trigonal ZrSi₅C₆ (P3m1, No. 156) was studied in GFN1-xTB (tight binding), where its m_h* (harmonic average over directions) equals 1.250 m_e.
HfO2 (P42/nmc) was studied in DFT-PBE, where its min. optical phonon freq. at Γ (imag. as negative) equals 57.09 cm^-1, its average high-frequency dielectric constant equals 4.925, its n_avg (long-wavelength limit, mean over directions) equals 2.219 and its birefringence (n_e − n_o) equals -0.111. In the lab, HfO2 (phase not stated) shows an electronic permittivity of 4 (from refractive index squared) and a refractive index of 1.95 (infrared).